Task: estimate the r2SCAN+rVV10 result for a-Hf₀.₅Al₀.₂₆Zr₀.₁₅La₀.₀₉O₁.₀₉N₀.₄₉ (remark: a learned potential made the glass; this method failed its lab check; its conductivities tend to be low).
Answer: κ at room temperature in the Allen-Feldman model 0.784 W m⁻¹ K⁻¹ and thermal diffusivity α at room temperature 0.326 mm²/s

Task: estimate the r2SCAN+rVV10 result for a-Si₀.₁₆B₀.₄₈C₀.₁₈H₀.₁₈ (density 1.914 g/cm³) (remark: a learned potential made the glass).
Answer: elastic modulus 123.440 GPa, mean number of nearest neighbours 4.555, average bond distance 1.820 Å, E_form 0.230 eV atom⁻¹ and calculated pressure -2.494 GPa

Task: estimate the DFT-r2SCAN result for Fe₅₇P₂₀W₁₃Co₁₀ metallic glass (remark: a learned potential made the glass; this method failed its lab check).
Answer: lattice component of the thermal conductivity at room temperature 0.65 W m⁻¹ K⁻¹

Q: What does r2SCAN+rVV10 give for a-Si₀.₇₃B₀.₁₁H₀.₁₆ (density 2.262 g/cm³) (remark: a learned potential made the glass; this method failed its lab check; its conductivities tend to be low)?
A: The Allen–Feldman thermal conductivity κ_AF at T = 100 K is 0.409 W m⁻¹ K⁻¹, the Allen–Feldman thermal conductivity κ_AF at T = 150 K is 0.532 W m⁻¹ K⁻¹, the Allen–Feldman thermal conductivity κ_AF at T = 200 K is 0.602 W m⁻¹ K⁻¹, the Allen–Feldman thermal conductivity κ_AF at T = 250 K is 0.644 W m⁻¹ K⁻¹, the Allen–Feldman thermal conductivity κ_AF at T = 400 K is 0.700 W m⁻¹ K⁻¹ and the Allen–Feldman thermal conductivity κ_AF at T = 500 K is 0.715 W m⁻¹ K⁻¹.